Computed values

| Crystal | Symmetry | Method | Result |
|---|---|---|---|
| SrNiPt3B | P6/mmm, No. 191 | r²SCAN | density 12.92 g/cm3; energy relative to competing phases 44 meV/atom; energy of cohesion 5.56 eV atom⁻¹; total DOS at the Fermi energy 0.50 per eV per atom |
| ScTi2Cu2Si3 | Cmcm | PBE | density 4.90 g/cm3; energy of cohesion 5.01 eV atom⁻¹; total DOS at the Fermi energy 0.50 per eV per atom |
| ScVC2 | R-3m, No. 166 | r²SCAN | density 4.77 g/cm3; energy of cohesion 6.55 eV atom⁻¹; total DOS at the Fermi energy 0.18 per eV per atom |
| Sr3Rh7Cu8 | Cmmm, No. 65 | r²SCAN | density 8.43 g/cm3; energy relative to competing phases 16 meV/atom; energy of cohesion 4.28 eV atom⁻¹; total DOS at the Fermi energy 0.80 per eV per atom |
| MgBeC | P63/mmc | r2SCAN+rVV10 | density 2.65 g/cm3; energy relative to competing phases 170 meV/atom; energy of cohesion 4.45 eV atom⁻¹ |
| Na2C6O | P-3m1 | r2SCAN+rVV10 | density 2.06 g/cm3; energy of cohesion 6.03 eV atom⁻¹; total DOS at the Fermi energy 0.166 per eV per atom |
| BaSnAs2 | I-42d | PBE | density 5.19 g/cm3; energy relative to competing phases 75 meV/atom; energy of cohesion 3.33 eV atom⁻¹ |
| K2AgP | Cmcm, No. 63 | PBE | density 3.10 g/cm3; energy relative to competing phases -37 meV/atom; energy of cohesion 2.30 eV atom⁻¹ |